NaLiSiH6 (space group No. 149), neutral vacant Li site (Va_Li), simulation box of 72 atoms | TASK | total spin magnetic moment of the cell: 1 Bohr magnetons | maximum local spin moment: 0.032 Bohr magnetons
TaIr2Ga (space group No. 123), neutral H interstitial defect (H_i), simulation box of 32 atoms | HSE06 hybrid DFT | electronic DOS in a window of about ±0.4 eV centered on the Fermi energy: 0.287 states/eV per atom
Sc2CuGa2 (space group No. 127), neutral antisite Ga on the Cu sublattice (Ga_Cu), simulation box of 30 atoms | HSE06 hybrid DFT | electronic DOS in a window of about ±0.4 eV centered on the Fermi energy: 0.432 states/eV per atom
NbReS4 (space group No. 2) | rVV10 | electronic DOS in a window of about ±0.4 eV centered on the Fermi energy: 0.376 states/eV per atom | Voigt–Reuss–Hill shear modulus: 23.73 GPa | Hill-averaged Young's modulus: 61.25 GPa | Hill-averaged Poisson ratio: 0.290
Cu5Al2Si (space group No. 139), (100) facet, film thickness 5.6 Å | r²SCAN+D4 | surface energy γ: 1.6 J m-2
chalcopyrite CdSnAs2 (space group I-42d) | DFT (PBEsol) | c44: 32.25 GPa | Hill-averaged Poisson ratio: 0.310 | longitudinal acoustic velocity (polycrystalline average): 3.938 km/s | transverse elastic wave velocity in the polycrystal: 2.067 km/s | θ_D from elastic constants: 227.0 K [observed: transverse speed of sound 2.06 km/s, Debye temperature 223 K (from elastic constants)]
Zr4WZn3 (space group P4/mmm), Al substituting for Zn (next to 1 W, 5 Zn and 8 Zr), 1 in 12 | HSE06 hybrid DFT | substitutional energy: -0.6 eV
Ga5Al3N4P4 (space group Pm), S substituting for P (site 2 of 4), 1 in 8 | r2SCAN meta-GGA | theoretical electronic gap between occupied and empty levels: 0.000 eV